Calculated properties

## amorphous Ga-Zn oxide (Ga:Zn = 5:1), O atom (of those within 4 Å) whose 1s level changes most at interstitial H (charge -1)
HSE06 ΔSCF on r²SCAN geometries results
remark: not checked against measurements; a learned potential made the glass; without the cell's charged background, about 0.2 eV higher per unit of positive charge; some sites include a lasting rearrangement of the glass; most sites probably have a lower form
site-averaged O 1s CLS (32 sites, site BE minus mean O BE in the defect-free film): -0.50 eV
E_b(O 1s, lowest of 32 sites) − E_b(O 1s, defect-free film mean): -1.45 eV
O 1s core-level binding energy shift relative to the O average in the defect-free film (maximum over 32 sites): 0.83 eV
O 1s core-level binding energy shift relative to the O average in the defect-free film, averaged over the 8 sites bonded to 2 Ga and 1 Zn: -0.76 eV
O 1s BE shift vs. the defect-free film's O mean (average of the 18 sites with 3 Ga as bonded neighbors): -0.35 eV
O 1s core-level binding energy shift relative to the O average in the defect-free film, averaged over the 4 sites bonded to 3 Ga and 1 Zn: -0.27 eV

## polar orthorhombic (Pca21) Hf0.5Zr0.5O2 with N on 3.12% of the anion sites and compensating vacancies on 1.56% of the O sites, uniform switching with polar-spacer interchange, (001) film, ε_biax = -2%, one quasirandom Hf16Zr16O61N2 cell
GGA-PBEsol results
remark: not checked against measurements
transition-state energy for polarization switching, relative to the initial polar state: 67.6 meV per formula unit
energy of the polarization-reversed state with respect to the starting state, for a fixed dopant arrangement: 40.8 meV per formula unit
c-axis spontaneous polarization, half the polarization change on switching: 57.8 μC/cm2

## Si(CH3)2-O Si-O bond of the ring Si(CH3)2O(SiH2O) (a low-k organosilicate cluster model) cleaved by H3PO4 in water, 3 extra explicit H2O, [etchant] = 1 M, associative pathway
r²SCAN-D4/SMD//B3LYP-D4 results
remark: this method missed its lab check
ΔG of the reactant complex vs. separated reactants (25 °C): 23.2 kJ mol⁻¹
activation free energy from the separated reactants to the first transition state (Si–O bond formation) at 25 °C: 30.9 kJ mol⁻¹
free energy of intermediate 1 (adduct) at 25 °C with respect to the separated reactants: 24.7 kJ mol⁻¹
G(INT2, adduct) − G(separated reactants) at 25 °C: 46.0 kJ mol⁻¹
ΔG(TS3, Si–O cleavage) vs. separated reactants at 25 °C: 49.5 kJ mol⁻¹
ΔG(separated reactants → product complex) at 25 °C: -92.4 kJ mol⁻¹

## copper in Fm-3m, no. 225, substitutional Co-Ti pair (both on Cu sites), spin-up/spin-down pair at r = 2.48 Å, sites 2.53 Å apart in the undistorted lattice, 4 matrix atoms neighbouring both, periodic cell of 108 sites
r²SCAN results
remark: the functionals find different magnetic states; a lower filling of the d orbitals may be missing
μ(Co): 1.66 Bohr magnetons
μ(Ti): 0.29 Bohr magnetons